Calculated properties

Within DFT (r2SCAN), La$_2$SiP$_4$ [P2$_1$/m] is found to have an interband ε2 (3 eV) of 11 and an interband ε2 (5 eV) of 12.

Within r²SCAN+rVV10, Ga$_2$InBa$_2$As$_4$ [C2/m] is found to have an interband ε2 (3 eV) of 14 and an interband ε2 (5 eV) of 12.

Within DFT (r2SCAN), CsCmO$_3$ [Pm$\bar{3}$m] is found to have an interband ε2 (3 eV) of 1.4 and an interband ε2 (5 eV) of 1.3.

Within DFT (r2SCAN), Zr6Ni16Al7 [Fm-3m] is found to have an interband ε2 (0.5 eV) of 146, an interband ε2 (0.75 eV) of 57, an interband ε2 (1 eV) of 34, an interband ε2 (1.25 eV) of 27, an interband ε2 (1.5 eV) of 25 and an interband ε2 (2 eV) of 24.

Within DFT (r2SCAN), Al$_6$PtGd$_2$Si$_4$ [R$\bar{3}$m] is found to have an interband ε2 (3 eV) of 17 and an interband ε2 (5 eV) of 12.

Within DFT (r2SCAN), Sn$_3$Pd$_4$CaBa$_2$ [P$\bar{4}$m2] is found to have an interband ε2 (0.5 eV) of 75, an interband ε2 (0.75 eV) of 36, an interband ε2 (1 eV) of 24, an interband ε2 (1.25 eV) of 19, an interband ε2 (1.5 eV) of 19 and an interband ε2 (2 eV) of 8.6.

Within DFT (r2SCAN), ordered ScIn$_{0.5}$Ga$_{0.5}$ [P4/mmm] is found to have an interband ε2 (3 eV) of 14 and an interband ε2 (5 eV) of 11.

SnIn$_2$Mg$_2$ [C2/c] was studied in DFT (r2SCAN), where its interband ε2 (0.5 eV) equals 125, its interband ε2 (0.75 eV) equals 74, its interband ε2 (1 eV) equals 55, its interband ε2 (1.25 eV) equals 35, its interband ε2 (1.5 eV) equals 23 and its interband ε2 (2 eV) equals 14.

CuTi$_4$Hf [P4/mmm] was studied in DFT (r2SCAN), where its interband ε2 (3 eV) equals 13 and its interband ε2 (5 eV) equals 8.2.

In$_5$Au$_6$ [Cmmm] was studied in DFT (r2SCAN), where its interband ε2 (0.5 eV) equals 149, its interband ε2 (0.75 eV) equals 86, its interband ε2 (1 eV) equals 68, its interband ε2 (1.25 eV) equals 44, its interband ε2 (1.5 eV) equals 31 and its interband ε2 (2 eV) equals 14.

Within DFT (r2SCAN), In$_3$Mg$_2$Ca [P6$_3$/mmc] is found to have an interband ε2 (0.5 eV) of 85, an interband ε2 (0.75 eV) of 93, an interband ε2 (1 eV) of 81, an interband ε2 (1.25 eV) of 51, an interband ε2 (1.5 eV) of 46 and an interband ε2 (2 eV) of 20.

Within DFT (r2SCAN), Zn$_4$Pd$_2$La$_3$ [C2/m] is found to have an interband ε2 (0.5 eV) of 95, an interband ε2 (0.75 eV) of 66, an interband ε2 (1 eV) of 47, an interband ε2 (1.25 eV) of 32, an interband ε2 (1.5 eV) of 22 and an interband ε2 (2 eV) of 8.3.

Pd8SnSb2 [C2/m] was studied in DFT (r2SCAN), where its interband ε2 (0.5 eV) equals 69, its interband ε2 (0.75 eV) equals 38, its interband ε2 (1 eV) equals 29, its interband ε2 (1.25 eV) equals 30, its interband ε2 (1.5 eV) equals 23 and its interband ε2 (2 eV) equals 17.

Ag$_2$Mg$_{15}$La$_2$ [R$\bar{3}$m] was studied in DFT (r2SCAN), where its interband ε2 (0.5 eV) equals 118, its interband ε2 (0.75 eV) equals 66, its interband ε2 (1 eV) equals 38, its interband ε2 (1.25 eV) equals 32, its interband ε2 (1.5 eV) equals 34 and its interband ε2 (2 eV) equals 17.

Within DFT (r2SCAN), Ir$_2$RhHf$_4$ [R$\bar{3}$m] is found to have an interband ε2 (0.5 eV) of 33, an interband ε2 (0.75 eV) of 29, an interband ε2 (1 eV) of 21, an interband ε2 (1.25 eV) of 18, an interband ε2 (1.5 eV) of 20 and an interband ε2 (2 eV) of 16.

Within DFT (r2SCAN), La3Ag2Sn4 [C2/m] is found to have an interband ε2 (0.5 eV) of 27, an interband ε2 (0.75 eV) of 21, an interband ε2 (1 eV) of 27, an interband ε2 (1.25 eV) of 22, an interband ε2 (1.5 eV) of 23 and an interband ε2 (2 eV) of 19.

Within DFT (r2SCAN), ordered Hf$_{0.5}$Ti$_{0.5}$Cr$_2$ [F$\bar{4}$3m] is found to have an interband ε2 (0.5 eV) of 28, an interband ε2 (0.75 eV) of 46, an interband ε2 (1 eV) of 46, an interband ε2 (1.25 eV) of 44, an interband ε2 (1.5 eV) of 50 and an interband ε2 (2 eV) of 42.

Within DFT (r2SCAN), Sn$_4$PtRuCa$_2$ [Amm2] is found to have an interband ε2 (0.5 eV) of 54, an interband ε2 (0.75 eV) of 33, an interband ε2 (1 eV) of 21, an interband ε2 (1.25 eV) of 24, an interband ε2 (1.5 eV) of 18 and an interband ε2 (2 eV) of 15.

A-site-ordered perovskite Mn$_4$Cu$_3$EuO$_{12}$ was studied in r²SCAN+U, where its interband ε2 (3 eV) equals 7.3 and its interband ε2 (5 eV) equals 6.3.

L10 ZnPt [P4/mmm] was studied in DFT (r2SCAN), where its interband ε2 (0.5 eV) equals 14, its interband ε2 (0.75 eV) equals 8.5, its interband ε2 (1 eV) equals 8.8, its interband ε2 (1.25 eV) equals 11, its interband ε2 (1.5 eV) equals 12 and its interband ε2 (2 eV) equals 12.

PdRh3Te8 [C2/m] was studied in r²SCAN+rVV10, where its interband ε2 (0.5 eV) equals 32, its interband ε2 (0.75 eV) equals 32, its interband ε2 (1 eV) equals 28, its interband ε2 (1.25 eV) equals 24, its interband ε2 (1.5 eV) equals 26 and its interband ε2 (2 eV) equals 22.

Within r²SCAN+rVV10, Ca4InSnP2 [Amm2] is found to have an interband ε2 (0.5 eV) of 42, an interband ε2 (0.75 eV) of 13, an interband ε2 (1 eV) of 13, an interband ε2 (1.25 eV) of 9.7, an interband ε2 (1.5 eV) of 12 and an interband ε2 (2 eV) of 10.

Within DFT (r2SCAN), Ho3Pt4 [R-3] is found to have an interband ε2 (3 eV) of 13 and an interband ε2 (5 eV) of 7.4.

Within DFT (r2SCAN), Pt$_2$Nb$_3$N [P4$_1$32] is found to have an interband ε2 (0.5 eV) of 146, an interband ε2 (0.75 eV) of 88, an interband ε2 (1 eV) of 49, an interband ε2 (1.25 eV) of 33, an interband ε2 (1.5 eV) of 30 and an interband ε2 (2 eV) of 25.